Relaxed structures from a DFT study of a vacancy of Al next to interstitial H in AlAs (F-43m)

They can include metastable forms and reference structures, such as a clean host or a free molecule. Learned potentials proposed many of the starting structures, and made any amorphous part.

A periodic cell (Al127As128H, charge -2), relaxed in HSE06:
256
Lattice="-11.3649 11.3649 11.3649 11.3649 -11.3649 11.3649 11.3649 11.3649 -11.3649" pbc="T T T"
Al 11.324 8.502 -8.501
As 12.783 7.095 -7.095
As 9.92 9.97 -7.12
Al 11.366 5.677 -5.677
Al 8.527 8.54 -5.698
As 7.103 4.265 -4.265
As 12.788 4.257 -4.257
As 9.942 7.108 -4.267
As 7.1 9.947 -4.264
Al 5.666 2.848 -2.848
Al 11.366 2.838 -2.838
Al 17.079 2.818 -2.818
Al 8.523 5.687 -2.846
Al 14.214 5.676 -2.836
Al 5.682 8.525 -2.845
Al 11.366 8.524 -2.845
Al 2.838 11.366 -2.841
Al 8.525 11.369 -2.85
Al 5.678 14.211 -2.842
As 7.092 1.422 -1.422
As 12.789 1.419 -1.419
As 18.506 1.413 -1.413
As 4.262 4.266 -1.416
As 9.942 4.263 -1.422
As 15.636 4.256 -1.421
As 1.418 7.093 -1.42
As 7.105 7.107 -1.421
As 12.787 7.102 -1.422
As 4.259 9.943 -1.42
As 9.945 9.947 -1.423
As 7.102 12.787 -1.422
As 4.256 15.632 -1.423
As 1.307 1.294 -1.294
Al 2.765 2.792 -0.098
Al 5.659 0 0
Al 11.366 0 0
Al 17.083 0.002 -0.002
Al 8.515 2.84 -0.004
Al 14.216 2.839 0.003
Al 5.676 5.682 -0.008
Al 11.364 5.682 0.001
Al 2.837 8.514 -0.005
Al 8.524 8.527 -0.001
Al 0 11.364 0
Al 5.682 11.364 0
Al 2.841 14.21 0.001
Al 0 17.071 0
H 0.652 -0.651 0.651
As -1.294 1.294 1.307
As 7.099 -1.418 1.418
As 12.788 -1.42 1.42
As 18.499 -1.414 1.414
As 4.244 1.445 1.395
As 9.942 1.42 1.418
As 15.637 1.42 1.418
As 1.414 4.231 1.414
As 7.101 4.265 1.418
As 12.788 4.263 1.42
As -1.42 7.093 1.418
As 4.256 7.098 1.421
As 9.945 7.105 1.422
As 1.42 9.941 1.42
As 7.102 9.945 1.423
As 4.263 12.787 1.422
As 1.418 15.631 1.418
As 1.523 -1.523 1.523
Al 5.684 -2.841 2.841
Al 11.368 -2.841 2.841
Al 17.071 -2.818 2.818
Al 8.52 -0.001 2.841
Al 14.216 0.005 2.837
Al 19.938 0.098 2.765
Al -0.098 2.792 2.765
Al 5.667 2.837 2.825
Al 11.364 2.841 2.838
Al 17.059 2.847 2.842
Al 2.818 5.658 2.818
Al 8.519 5.682 2.84
Al 14.204 5.689 2.847
Al -0.005 8.514 2.837
Al 5.676 8.519 2.839
Al -2.841 11.366 2.839
Al 2.841 11.362 2.841
Al 0.001 14.21 2.841
Al 5.689 14.201 2.849
Al 2.841 17.046 2.841
Al 2.863 0.041 2.863
Al 11.36 8.528 2.851
Al 8.526 11.362 2.852
As 1.394 1.445 4.245
As 7.103 -4.264 4.264
As 12.784 -4.263 4.263
As 18.469 -4.255 4.255
As 4.27 -1.418 4.27
As 9.943 -1.422 4.263
As 15.632 -1.421 4.256
As 7.097 1.423 4.257
As 12.786 1.42 4.26
As 18.464 1.417 4.262
As -1.417 4.266 4.262
As 4.255 4.261 4.255
As 9.944 4.26 4.258
As 15.625 4.265 4.262
As 1.421 7.098 4.256
As 7.1 7.103 4.26
As 12.786 7.109 4.267
As -1.42 9.943 4.26
As 4.263 9.946 4.263
As 9.945 9.947 4.272
As 1.422 12.787 4.263
As 7.109 12.786 4.272
As -1.423 15.632 4.257
As 4.264 15.626 4.264
Al 5.692 -5.692 5.692
Al 11.374 -5.694 5.694
Al 17.051 -5.675 5.675
Al 2.841 -2.841 5.684
Al 8.529 -2.849 5.689
Al 14.211 -2.839 5.676
Al 0 0 5.659
Al 5.688 -0.001 5.688
Al 11.366 0 5.683
Al 17.048 0.008 5.676
Al -2.848 2.848 5.666
Al 2.825 2.837 5.667
Al 8.519 2.842 5.678
Al 14.205 2.845 5.683
Al -0.008 5.681 5.676
Al 5.675 5.679 5.675
Al 11.357 5.689 5.684
Al -2.845 8.525 5.683
Al 2.839 8.518 5.676
Al 8.518 8.523 5.695
Al -0.001 11.364 5.683
Al 5.693 11.356 5.694
Al -2.842 14.211 5.678
Al 2.849 14.201 5.689
As 7.11 -7.11 7.11
As 12.776 -7.114 7.114
As 4.264 -4.264 7.104
As 9.943 -4.271 7.109
As 15.627 -4.26 7.1
As 1.418 -1.418 7.099
As 7.108 -1.423 7.108
As 12.785 -1.423 7.103
As -1.422 1.422 7.092
As 4.256 1.423 7.098
As 9.943 1.423 7.102
As 15.622 1.421 7.105
As -4.265 4.265 7.103
As 1.418 4.265 7.101
As 7.1 4.262 7.1
As 12.783 4.264 7.1
As -1.421 7.107 7.105
As 4.26 7.103 7.1
As 9.948 7.103 7.1
As -4.264 9.947 7.1
As 1.423 9.945 7.103
As 7.114 9.954 7.114
As -1.423 12.787 7.102
As 4.271 12.786 7.109
Al 8.547 -5.714 8.547
Al 14.207 -5.694 8.518
Al 11.368 -2.852 8.526
Al 5.689 -2.849 8.529
Al 2.841 -0.001 8.52
Al 8.527 -0.001 8.527
Al -0.004 2.84 8.515
Al 5.678 2.842 8.519
Al 11.361 2.85 8.525
Al -2.846 5.687 8.523
Al 2.84 5.682 8.52
Al 8.517 5.699 8.517
Al 14.19 5.698 8.528
Al -5.698 8.54 8.528
Al -0.001 8.527 8.524
Al 5.694 8.523 8.518
Al -2.85 11.369 8.525
Al 2.852 11.362 8.526
Al 11.445 -8.6 8.601
Al 11.267 8.6 8.573
Al 8.6 11.285 8.6
As 7.109 -4.271 9.944
As 4.263 -1.422 9.943
As 9.946 -1.424 9.946
As 1.418 1.42 9.942
As 7.102 1.423 9.943
As 12.783 1.423 9.945
As -1.422 4.263 9.942
As 4.257 4.26 9.944
As 9.943 4.273 9.943
As -4.268 7.108 9.942
As 1.422 7.105 9.945
As 7.099 7.103 9.949
As 12.76 7.12 9.92
As -1.423 9.947 9.945
As 4.272 9.947 9.945
As -7.12 9.97 9.92
As 9.952 -7.141 9.952
As 10.07 10.058 10.071
Al -8.501 8.501 11.324
Al 8.573 8.6 11.267
Al 8.6 -8.6 11.446
Al 5.693 -5.694 11.374
Al 11.363 -5.718 11.363
Al 8.526 -2.852 11.368
Al 2.841 -2.841 11.368
Al 0 0 11.366
Al 5.682 0 11.366
Al -2.838 2.838 11.366
Al 2.838 2.841 11.364
Al 8.525 2.85 11.361
Al -5.677 5.677 11.366
Al 0.001 5.682 11.365
Al 5.683 5.689 11.357
Al -2.845 8.524 11.366
Al 2.851 8.528 11.36
As 7.114 -7.114 12.776
As 4.263 -4.263 12.784
As 1.42 -1.42 12.789
As 7.102 -1.423 12.785
As -1.419 1.419 12.789
As 4.259 1.42 12.787
As 9.945 1.423 12.783
As -4.257 4.257 12.788
As 1.42 4.262 12.788
As 7.1 4.264 12.783
As -7.095 7.095 12.783
As -1.422 7.102 12.787
As 4.267 7.108 12.786
As 9.92 7.12 12.76
Al 8.518 -5.694 14.207
Al 5.676 -2.839 14.211
Al 2.837 0.005 14.216
Al 0.003 2.839 14.217
Al 5.682 2.845 14.205
Al -2.836 5.676 14.214
Al 2.846 5.689 14.204
Al 8.527 5.698 14.19
As 7.1 -4.26 15.627
As 4.256 -1.421 15.632
As 1.418 1.42 15.637
As 7.105 1.421 15.623
As -1.421 4.256 15.636
As 4.262 4.265 15.625
Al 5.676 0.008 17.048
Al 5.675 -5.675 17.051
Al 2.818 -2.818 17.072
Al -0.002 0.002 17.083
Al -2.818 2.818 17.079
Al 2.842 2.847 17.059
As 4.255 -4.255 18.469
As 1.414 -1.414 18.499
As -1.413 1.413 18.506
As 4.262 1.417 18.464
Al 2.765 0.098 19.938

A periodic cell (Al127As128H, net moment 2 μB), relaxed in DD-r2SCAN (12.1% exact exchange):
256
Lattice="-11.335 11.335 11.335 11.335 -11.335 11.335 11.335 11.335 -11.335" pbc="T T T"
Al 11.336 8.5 -8.502
As 12.754 7.085 -7.083
As 9.918 9.917 -7.088
Al 11.335 5.667 -5.669
Al 8.503 8.499 -5.673
Al 11.335 11.332 -5.669
Al 8.495 14.162 -5.671
As 9.917 7.083 -4.253
As 7.088 9.917 -4.257
As 12.751 9.916 -4.252
As 9.916 12.748 -4.253
As 7.08 15.582 -4.252
As 12.753 4.253 -4.25
As 4.246 7.08 -4.247
Al 17.005 2.837 -2.83
Al 2.824 5.667 -2.826
Al 8.502 5.664 -2.838
Al 14.172 5.668 -2.831
Al 5.676 8.498 -2.845
Al 11.335 8.499 -2.835
Al 8.503 11.332 -2.837
Al 5.666 14.168 -2.836
As 12.752 1.417 -1.417
As 18.421 1.42 -1.414
As 4.249 4.247 -1.418
As 9.918 4.245 -1.422
As 15.588 4.253 -1.414
As 7.085 7.081 -1.42
As 12.751 7.083 -1.417
As 4.266 9.925 -1.433
As 9.917 9.916 -1.418
As 7.089 12.754 -1.421
As 4.252 15.59 -1.421
Al -0.003 0.001 0.001
Al 17.003 0.002 0
Al 2.827 2.832 -0.002
Al 8.502 2.829 -0.004
Al 14.171 2.835 0
Al 5.67 5.661 -0.004
Al 11.335 5.664 -0.003
Al 2.867 8.475 -0.043
Al 8.502 8.498 -0.002
Al 5.678 11.337 -0.004
Al 11.334 11.333 0
Al 2.835 14.179 -0.004
Al 2.832 19.835 0
Al -0.046 5.73 0.082
As 1.535 10.037 1.314
As 1.416 -1.418 1.416
As 7.083 -1.418 1.416
As 12.751 -1.417 1.415
As 4.249 1.415 1.413
As 9.917 1.414 1.415
As 15.585 1.417 1.417
As 1.404 4.244 1.405
As 7.086 4.246 1.414
As 12.75 4.249 1.416
As 4.254 7.079 1.414
As 9.918 7.082 1.415
As 7.087 9.918 1.416
As 4.275 12.777 1.406
As 1.416 15.588 1.416
As -1.317 7.184 1.58
H 0.669 9.17 2.179
Al 5.668 -2.835 2.835
Al 11.336 -2.833 2.834
Al 2.834 -0.002 2.833
Al 8.5 -0.002 2.833
Al 14.168 0 2.833
Al 19.836 0 2.831
Al -0.003 2.834 2.837
Al 5.666 2.83 2.829
Al 11.334 2.832 2.832
Al 17.006 2.837 2.831
Al -2.8 5.702 2.799
Al 2.821 5.654 2.807
Al 8.501 5.664 2.832
Al 14.168 5.667 2.831
Al 5.67 8.5 2.829
Al 11.334 8.502 2.833
Al 8.502 11.336 2.835
Al -0.002 14.171 2.829
Al 5.683 14.185 2.837
Al 2.835 17.004 2.835
Al 2.885 11.387 2.855
As 15.582 -1.42 4.25
As 1.416 1.413 4.248
As 18.414 1.411 4.248
As -1.439 4.239 4.242
As 15.58 4.246 4.248
As 4.246 4.25 4.247
As 7.084 7.084 4.248
As 12.75 7.085 4.247
As -1.418 15.586 4.248
As 12.75 -4.252 4.252
As 18.416 -4.252 4.25
As 7.086 -4.25 4.253
As 4.251 -1.419 4.251
As 9.916 -1.418 4.252
As 7.082 1.415 4.251
As 12.748 1.414 4.25
As 9.916 4.248 4.25
As 1.434 7.024 4.287
As -1.477 9.935 4.287
As 4.259 9.922 4.25
As 9.918 9.92 4.252
As 1.42 12.761 4.251
As 7.088 12.756 4.253
As 4.254 15.589 4.253
Al 5.671 -5.665 5.674
Al 11.333 -5.666 5.673
Al 16.999 -5.669 5.668
Al 2.839 -2.836 5.672
Al 8.503 -2.835 5.673
Al 14.167 -2.836 5.669
Al 5.667 -0.003 5.669
Al 11.332 -0.001 5.669
Al 17.001 -0.003 5.663
Al 2.829 2.831 5.663
Al 8.499 2.831 5.668
Al 14.165 2.832 5.663
Al -0.037 5.645 5.665
Al 5.663 5.668 5.661
Al 11.333 5.67 5.663
Al 16.995 5.661 5.664
Al -2.856 8.464 5.665
Al 2.818 8.521 5.655
Al 8.501 8.502 5.666
Al 14.166 8.501 5.666
Al 0.019 11.319 5.654
Al 5.673 11.339 5.672
Al -2.834 14.165 5.661
Al 2.838 14.175 5.672
As 7.089 -7.08 7.092
As 12.75 -7.085 7.087
As 9.918 -4.25 7.092
As 4.259 -4.248 7.094
As 7.084 -1.419 7.087
As 12.749 -1.419 7.085
As 4.248 1.416 7.082
As 9.914 1.412 7.088
As 15.586 1.418 7.079
As 1.413 4.246 7.082
As 7.08 4.251 7.081
As 12.751 4.255 7.078
As -1.426 7.075 7.089
As 4.24 7.086 7.071
As 9.916 7.084 7.082
As 15.582 7.083 7.082
As -4.255 9.914 7.082
As 1.418 9.919 7.091
As 7.087 9.919 7.085
As 12.749 9.917 7.083
As -1.416 12.742 7.071
As 4.253 12.754 7.086
As -4.25 15.581 7.081
Al 11.331 -8.486 8.519
Al 8.504 -5.665 8.52
Al 5.683 -2.837 8.519
Al 11.336 -2.832 8.51
Al 2.832 -0.003 8.499
Al 8.5 -0.01 8.51
Al 14.169 0.001 8.491
Al -0.005 2.828 8.501
Al 5.665 2.833 8.499
Al 11.332 2.842 8.49
Al -2.841 5.66 8.504
Al 2.827 5.668 8.494
Al 8.497 5.668 8.498
Al 14.166 5.669 8.499
Al -5.673 8.497 8.501
Al -0.006 8.495 8.498
Al 5.662 8.505 8.495
Al 11.332 8.502 8.501
Al -2.833 11.328 8.494
Al 2.837 11.338 8.504
Al 8.502 11.339 8.504
Al -5.669 14.166 8.499
Al 0.003 14.164 8.495
As 9.927 -7.061 9.946
As 12.735 -4.261 9.931
As 7.108 -4.241 9.946
As 4.248 -1.419 9.916
As 9.907 -1.433 9.931
As 1.416 1.415 9.917
As 7.08 1.415 9.917
As 12.758 1.433 9.902
As -1.417 4.249 9.918
As 4.246 4.252 9.912
As 9.915 4.252 9.915
As -4.253 7.084 9.918
As 1.415 7.084 9.915
As 7.078 7.084 9.913
As 12.749 7.084 9.917
As -7.087 9.917 9.917
As -1.417 9.916 9.915
As 4.251 9.919 9.918
As 9.917 9.917 9.918
As -4.25 12.748 9.912
Al 8.501 -8.49 11.337
Al 5.678 -5.667 11.337
Al 2.834 -2.836 11.336
Al 5.666 -0.006 11.333
Al 11.309 0.034 11.292
Al -2.832 2.834 11.335
Al 2.831 2.833 11.333
Al 8.494 2.836 11.331
Al -5.668 5.67 11.335
Al -0.001 5.667 11.334
Al 5.662 5.668 11.331
Al 11.331 5.669 11.333
Al -2.835 8.501 11.334
Al 2.832 8.501 11.333
Al 8.497 8.502 11.332
Al -5.668 11.333 11.332
Al -0.001 11.333 11.333
Al 8.563 -2.88 11.417
As 7.078 -1.43 12.74
As 4.248 1.415 12.748
As 9.913 1.42 12.749
As -4.242 4.26 12.75
As 7.08 4.252 12.749
As 9.916 -9.918 12.751
As 7.089 -7.08 12.758
As 4.251 -4.252 12.751
As 1.416 -1.417 12.751
As -1.417 1.416 12.752
As 1.415 4.25 12.751
As -7.085 7.085 12.752
As -1.415 7.087 12.75
As 4.247 7.084 12.75
As 9.915 7.084 12.75
As 7.082 9.917 12.751
Al 8.487 -0.013 14.142
Al 5.667 -2.837 14.172
Al 2.831 0.001 14.168
Al -0.001 2.835 14.17
Al 5.663 2.833 14.164
Al -2.829 5.673 14.171
Al 2.831 5.667 14.168
Al 8.497 5.667 14.167
Al 5.665 8.5 14.167
As 7.072 -4.273 15.577
As 4.246 -1.418 15.583
As 1.415 1.417 15.586
As 7.084 1.413 15.581
As 4.248 4.249 15.586
As -1.416 4.252 15.588
Al -0.002 0.005 17.007
Al 5.665 -0.004 16.998
Al -2.832 2.838 17.009
Al 2.83 2.833 17.004
As -1.415 1.426 18.429
As 4.25 1.415 18.417
Al 2.831 -0.001 19.834
As 1.415 1.414 21.251

A periodic cell (Al127As128H, charge -1, net moment 1 μB), relaxed in DD-r2SCAN (12.1% exact exchange):
256
Lattice="-11.335 11.335 11.335 11.335 -11.335 11.335 11.335 11.335 -11.335" pbc="T T T"
As 9.915 9.911 -7.088
Al 8.496 8.497 -5.671
As 9.918 7.083 -4.253
As 7.083 9.919 -4.254
Al 11.333 2.83 -2.831
Al 8.499 5.667 -2.835
Al 14.169 5.666 -2.833
Al 5.667 8.501 -2.836
Al 11.334 8.501 -2.837
Al 2.834 11.335 -2.836
Al 8.501 11.336 -2.838
Al 5.666 14.172 -2.837
As 7.078 1.418 -1.418
As 12.752 1.415 -1.415
As 15.586 4.249 -1.419
As 4.262 4.263 -1.417
As 9.917 4.251 -1.417
As 1.419 7.08 -1.419
As 7.09 7.091 -1.418
As 12.751 7.085 -1.418
As 4.251 9.919 -1.418
As 9.92 9.921 -1.419
As 1.417 12.753 -1.418
As 7.084 12.753 -1.42
As 4.247 15.59 -1.422
As 1.29 1.332 -1.263
Al 2.788 2.797 -0.093
Al 5.655 -0.002 0
Al 11.334 -0.001 0.001
Al 17.012 0.003 -0.004
Al 8.496 2.833 -0.003
Al 14.168 2.836 0.001
Al 5.67 5.671 -0.005
Al 11.333 5.67 0.001
Al 2.833 8.498 -0.004
Al 8.504 8.505 0.001
Al 0 11.336 0.001
Al 5.669 11.334 0
Al 2.836 14.17 -0.001
Al 0.001 17.014 0
As 4.246 1.442 1.392
As 9.917 1.419 1.416
As 15.584 1.416 1.413
As 1.445 4.255 1.392
As 7.088 4.256 1.416
As 12.751 4.255 1.419
As 4.256 7.09 1.415
As 9.92 7.088 1.42
As 1.418 9.918 1.416
As 7.088 9.921 1.419
As 4.253 12.752 1.417
As 1.416 15.584 1.413
As 1.52 -1.521 1.529
Al 8.5 0 2.832
Al 14.168 0.001 2.831
Al 19.823 -0.04 2.807
Al 0.039 2.846 2.807
Al 5.663 2.834 2.821
Al 11.332 2.839 2.836
Al 17.003 2.833 2.825
Al 2.835 5.668 2.822
Al 8.501 5.67 2.836
Al 14.164 5.675 2.842
Al -0.002 8.501 2.831
Al 5.67 8.503 2.835
Al 11.332 8.506 2.845
Al 2.835 11.333 2.834
Al 8.506 11.332 2.845
Al -0.001 14.169 2.832
Al 5.675 14.162 2.84
Al 2.837 16.993 2.831
Al 2.883 0.031 2.851
Al -0.031 19.787 2.851
As 9.918 -1.416 4.249
As 15.584 -1.419 4.245
As 1.423 1.42 4.247
As 7.084 1.42 4.246
As 12.751 1.418 4.25
As 18.423 1.41 4.237
As -1.411 4.246 4.237
As 4.252 4.253 4.245
As 15.587 4.251 4.248
As 1.418 7.085 4.245
As -1.419 9.919 4.25
As 1.415 12.751 4.249
As -1.421 15.586 4.246
As 12.749 -4.253 4.251
As 4.268 -1.42 4.26
As 9.921 4.258 4.256
As 7.086 7.087 4.252
As 12.752 7.093 4.263
As 4.252 9.921 4.251
As 9.92 9.92 4.263
As 7.091 12.752 4.26
As 4.254 15.581 4.252
As 1.42 18.401 4.26
Al 11.341 -5.678 5.676
Al 2.835 -2.836 5.666
Al 8.505 -2.835 5.668
Al 14.169 -2.835 5.665
Al 0.001 -0.001 5.656
Al 5.679 0.001 5.673
Al 11.335 0.001 5.668
Al 17.001 -0.002 5.661
Al -2.83 2.83 5.654
Al 2.837 2.838 5.664
Al 8.5 2.836 5.665
Al 14.166 2.838 5.667
Al 0.002 5.668 5.661
Al 5.667 5.668 5.664
Al 11.327 5.685 5.683
Al -2.839 8.503 5.667
Al 2.834 8.501 5.665
Al 8.5 8.5 5.682
Al -0.002 11.335 5.668
Al 5.677 11.328 5.676
Al -2.837 14.17 5.665
Al 2.835 14.164 5.668
Al -0.001 16.99 5.673
As 7.087 -7.087 7.085
As 12.745 -7.091 7.093
As 4.252 -4.252 7.083
As 9.92 -4.25 7.082
As 15.586 -4.248 7.081
As 1.416 -1.417 7.079
As 7.091 -1.418 7.088
As 12.751 -1.417 7.083
As -1.416 1.415 7.077
As 4.252 1.417 7.082
As 9.918 1.419 7.084
As 15.586 1.418 7.08
As -4.249 4.248 7.076
As 7.084 4.25 7.082
As 1.416 4.251 7.081
As 12.751 4.254 7.084
As -1.418 7.083 7.08
As 4.248 7.084 7.081
As 9.926 7.103 7.105
As -4.255 9.919 7.084
As 1.416 9.918 7.083
As 7.091 9.924 7.093
As -7.104 12.744 7.105
As 4.249 12.749 7.082
As -1.42 12.752 7.084
As -4.25 15.586 7.082
As 1.417 15.579 7.088
Al 8.51 -5.674 8.501
Al 14.172 -5.677 8.495
Al 5.669 -2.835 8.502
Al 11.337 -2.838 8.502
Al 2.833 0 8.498
Al 8.505 0.001 8.504
Al -0.001 2.833 8.497
Al 5.667 2.835 8.5
Al 11.333 2.84 8.502
Al -2.838 5.668 8.498
Al 2.834 5.668 8.499
Al 8.498 5.679 8.496
Al 14.153 5.683 8.506
Al -5.683 8.516 8.506
Al -0.001 8.501 8.499
Al 5.677 8.497 8.495
Al -2.841 11.336 8.502
Al 2.837 11.332 8.502
Al -5.68 14.172 8.496
Al 5.673 14.159 8.501
Al 11.248 8.596 8.582
Al 8.568 11.259 8.562
As 9.936 -7.087 9.895
As 7.086 -4.252 9.915
As 4.249 -1.417 9.917
As 9.919 -1.418 9.92
As 1.414 1.415 9.916
As 7.083 1.417 9.918
As 4.243 4.244 9.917
As -1.419 4.25 9.915
As 9.917 4.256 9.917
As -4.256 7.087 9.913
As 1.415 7.083 9.917
As 7.072 7.072 9.918
As 12.728 7.102 9.905
As -7.102 9.941 9.905
As -1.419 9.917 9.917
As 4.254 9.916 9.916
As 7.087 12.734 9.895
As 10.002 10.045 10.072
Al 8.537 8.546 11.242
Al 8.493 -8.494 11.281
Al 5.664 -5.665 11.332
Al 11.332 -5.677 11.331
Al 2.831 -2.831 11.337
Al 8.498 -2.834 11.336
Al 0 -0.001 11.338
Al 5.665 0.002 11.336
Al -2.829 2.829 11.336
Al 2.83 2.83 11.336
Al 8.502 2.839 11.332
Al -5.659 5.659 11.334
Al 0 5.665 11.335
Al 5.663 5.664 11.33
Al -8.472 8.472 11.302
Al -2.836 8.498 11.334
Al 2.837 8.502 11.331
H -10.669 10.668 11.972
As 7.085 -7.086 12.743
As 9.918 -4.249 12.748
As 9.892 7.088 12.727
As -4.25 9.919 12.748
As 7.079 9.89 12.727
As 9.848 -9.849 12.795
As 4.248 -4.249 12.754
As 1.416 -1.416 12.756
As 7.079 -1.417 12.754
As -1.415 1.414 12.756
As 4.246 1.414 12.755
As 9.915 1.417 12.751
As -4.245 4.244 12.753
As 1.413 4.247 12.754
As 7.078 4.246 12.751
As -7.072 7.071 12.753
As -1.418 7.081 12.752
As 4.244 7.078 12.75
As 1.416 9.917 12.75
Al 8.502 -5.669 14.16
Al 5.659 -2.83 14.177
Al 2.829 0.002 14.18
Al 8.496 0.002 14.171
Al 0.002 2.829 14.18
Al 5.664 2.833 14.171
Al -2.828 5.659 14.175
Al 2.832 5.665 14.17
Al 8.5 5.671 14.156
Al -5.659 8.497 14.166
Al 0.001 8.499 14.168
Al 5.667 8.5 14.157
As 7.084 -4.253 15.583
As 4.242 -1.418 15.598
As 1.414 1.415 15.598
As 7.077 1.414 15.591
As -1.417 4.244 15.595
As 4.248 4.248 15.587
As -4.247 7.081 15.587
As 7.081 7.082 15.58
Al 5.661 -5.662 17.004
Al 2.809 -2.81 17.035
Al -0.003 0.003 17.036
Al 5.649 0.007 17.018
Al -2.815 2.814 17.029
Al 2.834 2.835 17.017
Al -5.662 5.662 17.005
Al 5.667 5.667 16.999
As 4.245 -4.246 18.422
As 1.403 -1.404 18.463
As -1.412 1.411 18.455
Al 2.739 0.087 19.917
Al 0.076 2.767 19.897
